Computed values

| Compound | Symmetry | Case | Theory | Result |
|---|---|---|---|---|
| barium monoferrite (BaFe2S4) | I4/m | +2% uniaxial strain along [100] | CHGNet 0.3.0 (machine-learned potential) | strain energy E<sub>s</sub> 0.117 meV per atom; applied uniaxial stress (σ > 0 for tension) 0.098 GPa |
| GeSi3 | P2/m | -2.4% biaxial strain in the (100) plane | GFN1-xTB (tight binding) | strain energy E<sub>s</sub> 14.16 meV per atom; mean in-plane normal stress in the tension-positive convention -4.353 GPa |